Simulation summary

Q: What does r2SCAN meta-GGA give for Ag4Al (Immm) (on the lattice of Mg4Al)?
A: The computed band gap is 0.00 eV.

Q: What does AM05 give for AlBNP (Pmc21)?
A: The computed band gap is 0.80 eV.

Q: What does HSE06 hybrid DFT give for GaAgSiSe4 (I-4)?
A: The computed band gap is 2.61 eV.
When GaAgSiSe4 (orthorhombic) is measured, the band gap is 2.33 eV (300 K).

Task: estimate the r2SCAN+rVV10 result for Na2LaO6I (R-3) (-1% biaxial strain in the (11-20) plane).
Answer: computed band gap 3.46 eV

Task: estimate the optB86b-vdW result for Ni3Ga2Al (P4/mmm).
Answer: computed band gap 0.00 eV

Q: What does GGA-PBEsol give for CsBr2 (C2/m)?
A: The computed band gap is 2.01 eV.

Q: What does r2SCAN+D3(BJ) give for CsRbScInO4 (P2/m) (on the lattice of CsRbTlInO4)?
A: The computed band gap is 2.95 eV.

Q: What does PBEsol+SOC give for V2TaC3 (P-6m2)?
A: The computed band gap is 0.00 eV.

Q: What does HISS give for ZnNb2Hf2 (I4/mmm)?
A: The computed band gap is 0.00 eV.

Task: estimate the HSE06 hybrid DFT result for GaSbO3 (R3m) (at p = 1.5 GPa).
Answer: computed band gap 4.26 eV

Q: What does HSE06 hybrid DFT give for CaKBr3 (R-3)?
A: The computed band gap is 5.88 eV.

Task: estimate the HSE06 hybrid DFT result for SrBaSe2O6 (R-3).
Answer: computed band gap 5.72 eV

Task: estimate the CAM-B3LYP result for SnPbSSe (R3m) (at p = 0.5 GPa) (remark: doubtful: it relaxed to a cell whose proportions differ from the given one's by over 8%).
Answer: computed band gap 3.05 eV

Task: estimate the HSE06 hybrid DFT result for Zn2CdS3 (P31m).
Answer: computed band gap 2.82 eV

Task: estimate the GGA-PBEsol result for Nb2ScSi (P4/mmm).
Answer: computed band gap 0.00 eV

Q: What does r2SCAN+rVV10 give for ZnAu2GeTe4 (I-4) (at the lattice parameters of Ag2ZnGeTe4)?
A: The computed band gap is 0.00 eV.

Q: What does MS2 give for Pb2Sn2SSe3 (Pmm2)?
A: The computed band gap is 0.00 eV.

Task: estimate the r2SCAN meta-GGA result for InAl3Ba2Se4Te4 (Pm).
Answer: computed band gap 2.20 eV

Q: What does HSE06 hybrid DFT give for PbBaBO3Br (P3) (biaxially strained by +2.4% in the (0001) plane)?
A: The computed band gap is 5.13 eV.

Q: What does TASK give for Cd2Cs2SSe2 (C2/m) (biaxially strained by -1% in the (100) plane)?
A: The computed band gap is 2.94 eV.

Task: estimate the HSE06 hybrid DFT result for GeSi3C3Sn (R3m).
Answer: computed band gap 0.00 eV

Task: estimate the r2SCAN meta-GGA result for GaAl3La6Ge2 (C2).
Answer: computed band gap 0.00 eV

Q: What does DD-RSH-CAM give for ordered MgS0.2Se0.8 (R3m)?
A: The computed band gap is 4.47 eV.

Q: What does HSE06 hybrid DFT give for ordered Mg1.5Zn0.5Si (Pn-3m)?
A: The computed band gap is 0.00 eV.